MACE-MPA-0 (machine-learned potential) run on orthorhombic BiTi₈O₇ in #65, -1.2% equibiaxial strain in (001) finished: average volume per atom = 12.5 Å³/atom
optB88-vdW run on cubic B₄N₃P in #215 finished: formation energy per atom = -0.67 eV/atom
vdW-DF-cx run on trigonal ordered Mg₀.₅Cd₀.₅S₀.₅Se₀.₅ in #156 finished: average volume per atom = 26.0 Å³/atom
DFT-PBEsol run on nitratine (NaNO3) in R-3c, -0.5% uniaxial strain along [11-20] finished: calculated band gap E_g = 3.00 eV
DFT-HSE06 run on tetragonal ordered Ti₀.₂₅Zr₀.₇₅O₂ in #139 finished: calculated band gap E_g = 3.31 eV
PET-OMat-S (machine-learned potential) run on FeCo2NiB2 in Fmm2, -1% biaxial strain in the (100) plane finished: average volume per atom = 8.7 Å³/atom
PBEsol0 run on zinc blende aluminum arsenide in #216, -0.75% equibiaxial strain in (001) finished: calculated E_g^dir = 3.227 eV; vs experimental value: unstrained AlAs (zinc blende, F-43m): smallest direct gap = 3.03 eV (300 K)
DFT (LDA) run on Al3In in I4/mmm, -1% biaxial strain in the (001) plane (remark: doubtful: the k-mesh, or the interpolation on it, may be too coarse) finished: energy difference ΔE with respect to the unstrained lattice = 0.732 meV per atom, half-trace of the in-plane stress tensor (compression negative) = -0.667 GPa